DFT results

We ran r²SCAN on N on O's site near the interface of amorphous HfO2 on amorphous InGaZn4O7 (4.0 Å into the amorphous InGaZn4O7 from interface 2, at a site bonded to 1 Ga + 2 Zn) (remark: one site in one model; a metastable level in HSE06; the glass itself may hold the carrier; includes a wider rearrangement of the stack; not converged with the cell's size; the same calculation in HSE06 missed its lab check) and found that its (+4/+3) charge transition level above the VBM of amorphous InGaZn4O7 is 0.67 eV.

When an O vacancy with added N near the interface of amorphous Al2O3 on amorphous InGaZn4O7 (1.0 Å into the amorphous InGaZn4O7 from interface 1) is calculated with r²SCAN (remark: one site in one model; one charge is only metastable; the glass itself may hold the carrier; includes a wider rearrangement of the stack; the same calculation in HSE06 missed its lab check), the (+4/+3) charge transition level above the VBM of amorphous InGaZn4O7 is -0.46 eV.